{"formula": "ZrTiGaC", "sg": "Pm, monoclinic", "case": "superlattice period 2 + 2", "xc": "HSE06", "remark": "doubtful: it includes the strain energy of another functional's geometry", "enthalpy of formation [eV per atom]": -0.82}